First-principles data

La3Cu2 (space group I4/mmm) by SevenNet-l3i5 (machine-learned potential) (remark: doubtful: it relaxed to a cell whose proportions differ from the given one's by over 8%) -> ΔH_f -0.13 eV/atom
WIrO4 (space group Cmmm), -1% biaxial strain in the (100) plane by PBEsol -> mean density of states in a window of roughly ±0.2 eV centred on E_F 0.255 states/eV per atom, E(ε) − E(0) 4.693 meV per atom, mean in-plane stress (negative in compression) -6.653 GPa
C8H7NSe2 (space group P21) by HSE06+D3 -> cell volume per atom 12.5 Å³/atom
C5FeO5 (space group C2/c) by LDA -> computed min. direct gap 3.610 eV
MgCd4O5 (space group I4/m) by MACE-MPA-0 (machine-learned potential) -> cell volume per atom 12.9 Å³/atom
Ru2Ni4CoCu (space group C222) by r2SCAN -> mean density of states in a window of roughly ±0.2 eV centred on E_F 1.322 states/eV per atom
Ga2SSe2 (space group Immm) by PET-OMat-S (machine-learned potential) (remark: without LO-TO splitting) -> highest phonon wavenumber at q = 0 (without LO–TO splitting) 221 1/cm
Ca2AlNbO6 (space group Fm-3m), on the lattice of Sr2AlNbO6 by PBEsol -> VRH Poisson's ratio 0.243, polycrystalline longitudinal sound velocity 8.160 km/s, polycrystalline transverse sound velocity 4.755 km/s, Debye temperature Θ_D from the average sound velocity 691.4 K
CdAg3 (space group Cmcm) by LDA (remark: doubtful: it includes the strain energy of another functional's geometry) -> total energy with respect to the Pm-3m structure 12.32 meV per atom
CsRbCdNiF6 (space group F-43m), no spin by MS0 (remark: doubtful: it includes the strain energy of another functional's geometry) -> total energy relative to the FM-initialised calculation 2114 meV per Ni atom
C2H18CdN2O12S2 (space group P-1), at 1 GPa by LDA -> computed min. direct gap 4.763 eV
LiNa2F6 (space group P321) by PBEsol (remark: doubtful: a missing or small moment may come from starting with too little spin, or none) -> ΔH_f -1.60 eV/atom